DFT results

adsorbed NH on bare Cu(111), molecularly adsorbed at 1.14 per nm²
functional: rev-vdW-DF2
remark: the same calculation in r2SCAN+rVV10 missed its lab check
adsorbate binding energy E_b (more negative = stronger binding): -3.90 eV

B-niobia (#15), P-on-O substitution (PO), 4e position, CN = 2 (Nb), average neighbour distance 1.93 Å
functional: r²SCAN
d_NN(P–O) at q = +7: 1.51 Å
off-centre displacement of the P atom at charge +7: 2.30 Å
d_NN(P–O) at q = +5: 1.59 Å
off-centre displacement of the P atom at charge +5: 1.89 Å
d_NN(P–O) at q = +4: 1.59 Å
off-centre displacement of the P atom at charge +4: 1.91 Å

reaction W(Cp)* → W* + (Cp)* on W(110)
functional: harmonic transition-state theory on rev-vdW-DF2
remark: this method missed its lab check on barriers; no saddle, and the path may rise further
200 °C forward rate constant, log10(k/s⁻¹): 11.3
300 °C forward rate constant, log10(k/s⁻¹): 11.3
400 °C forward rate constant, log10(k/s⁻¹): 11.3
log10 of the reverse rate constant in s⁻¹ at 300 °C, per site at unit coverages: 11.0

Si at the coincidence interface of Mo(110) with Si-terminated 3C-SiC(111), Γ = 1/0.84 atoms/nm², 6:5 interface supercell, twisted by 19.5°, SiC lattice strained 2.3% and 0.2%
functional: GGA-PBEsol
remark: the same calculation in r2SCAN missed its lab check; an idealized interface, with no sites tried inside the SiC
change in Griffith work of interfacial separation per solute atom (Rice-Wang, negative if embrittling), solute on the molybdenum fracture surface: -0.98 eV

AlN(10-10) with NH₂ and H coadsorbed one per site on all first-layer Al and N atoms respectively, gain peak (mostly the N-H stretch of hydrogen-bonded NH bonded to three Al) in the infrared difference spectrum (after less before, reacting groups only, field normal to the surface, 20 cm-1 line width) of the step N-H* + SiMe3(NMe2) → N-SiMe3* + HNMe2, lateral cell size 0.9 nm²
functional: r2SCAN+rVV10
remark: the product may have lower forms
harmonic vibrational frequency: 3225 cm-1

NH₃(ads) layer on MoSi₂(110) (tetragonal phase, Mo/Si-term.), simulation cell of 1.25 nm² in the surface plane
functional: rev-vdW-DF2
remark: not checked against measurements; the program warned about an electronic state
average adsorption energy per adsorbate at a coverage of 5.6 nm⁻² (negative if bound): -0.89 eV

TiN (Fm-3m), under a constant hydrostatic tension of 2 GPa, in tension along [111], other stresses relaxed, stress and strain counted from the hydrostatic state
functional: r²SCAN
remark: past the first instability in r2SCAN
true axial stress σ_t under 45% tensile strain: 108.7 GPa
true axial stress σ_t under 47.5% tensile strain: 107.0 GPa

bare Ru(0001), Al atom (bonded to 3 C, and to 3 Ru of the surface) of intact adsorbed AlMe3, coverage 0.99 per nm²
functional: r2SCAN on r2SCAN+rVV10 geometries
remark: at best metastable, as a reacted form is lower
ground-state q_Bader(Al): 2.23 e
Bader atomic charge q(Al) in the core-hole final state, hole charge counted: 1.76 e
increase in the adsorbate's Bader electron population with the core hole (an overestimate of the charge transfer): 1.16

In-Ga-Zn oxide (amorphous, 1:4:1 metal atomic ratio), O atom (bonded to 3 Ga; 2.94 Å from the defect) at an O vacancy (charge +2; the missing O was bonded to 1 In and 2 Ga; nearest metals In at 2.2 Å, Ga at 2.7 Å, Ga at 2.8 Å, In at 3.3 Å and Ga at 3.5 Å)
functional: LAK on r2SCAN geometries
remark: such values missed their lab check; a learned potential made the glass
¹⁷O C_Q: 5.54 MHz

Cl-terminated Si₀.₅Ge₀.₅(100)-(2×1) (one Cl per dimer atom), reaction Ge2H6 → GeH2(GeH3)* + H*, cell footprint 1.22 nm², gas pressure set to 10 Pa
functional: transition-state theory on HSE06-D3(BJ)//r2SCAN+rVV10
remark: r2SCAN+rVV10 missed its lab check on sticking probabilities; a lower, reacted state exists; one random arrangement of the alloy; with estimated vibrations
decadic logarithm of the rate coefficient in s⁻¹ for reaction out of the adsorbed state at 250 °C: -4.0

glassy InGaZnO₄, O atom (bonded to 2 Ga and 1 Zn; 3.84 Å from the defect) at an O vacancy holding two H (charge +2; as one H on metal and a hydroxyl; the missing O was bonded to 2 Ga and 1 Zn; nearest metals Ga at 1.8 Å, Ga at 1.9 Å, Zn at 2.5 Å, Zn at 3.9 Å and Ga at 3.9 Å)
functional: r²SCAN
remark: such values missed their lab check; a learned potential made the glass
¹⁷O C_Q: 4.59 MHz
η_Q: 0.87

gas-phase dissociative electron attachment e⁻ + TaCpCl4 → TaCpCl3⁻ + Cl
functional: PBE0-D3(BJ)//ωB97X-D3(BJ)
remark: not checked against measurements; a ground state's spin is unsure
0 K thermochemical limit for the reaction: 1.92 eV

non-bridging O bonded to one Hf near the a-HfO₂/1L WS₂ interface, 1.4 Å into the amorphous HfO2 from interface 1, total charge 0, reaction: O-H + H′2 → O-H′ + HH′
functional: r2SCAN+rVV10
remark: one path at one site in one model; not checked against measurements
E_rel of the initial state (ref. charge-neutral passivated site alone and free H₂): -0.04 eV
final-state energy relative to the isolated neutral passivated site and gas-phase H₂: 0.03 eV

germanium (#227), ordered Sn-for-Ge substitution (1 per 2 Ge sites), GeSn (F-43m), uncharged cell, stretched in the [111] direction with all other strains free to relax
functional: r²SCAN
d(Ge–Sn) of the most stretched bond at tensile strain ε = 12.5%: 2.897 Å
d(Ge–Sn) of the most stretched bond at tensile strain ε = 15%: 2.963 Å
d(Ge–Sn) of the most stretched bond at tensile strain ε = 17.5%: 3.031 Å
d(Ge–Sn) of the most stretched bond at tensile strain ε = 20%: 3.106 Å
d(Ge–Sn) of the most stretched bond at tensile strain ε = 22.5%: 3.184 Å

4H-carborundum (#186), O–vacancy complex (OC–VSi), 4H polytype, charge +1, spin 3/2, on the hexagonal site of C and the quasi-cubic site of Si, about Cs symmetry, nucleus: Si with 4 C at 1.85 to 1.89 Å, 1.85 Å from the atom with the most spin, mean of 4 alike
functional: PBEsol on HSE06 geometries
remark: a state with opposed spins is lower; not HSE06's ground state; the isotropic part lacks core polarization
²⁹Si isotropic hf coupling (A_xx + A_yy + A_zz)/3: 8.02 MHz
axial component b of the ²⁹Si hyperfine tensor (A∥ = a + 2b): 0.17 MHz

isolated P⁰–Sc⁰ atom pair, lowest state identified, atoms colliding head-on, vs. initial relative kinetic energy
functional: scalar-relativistic ωB97M-V
remark: not checked against measurements
minimum approach distance at an energy of 1000 eV: 0.444 Å
minimum approach distance at an energy of 3000 eV: 0.2879 Å